Crystal  Symmetry  Functional  net magnetic moment μ [μ_B/atom]
NaCl-type cadmium sulphide  -  DFT-HSE06  0.00
sodium tetrafluoroaurate (NaAuF4)  P4/mcc  DFT-r2SCAN  0.00
F8 I1 Sc3  I4mm  DFT-r2SCAN  0.00
SrMnSbF  P4/nmm  DFT-r2SCAN  0.00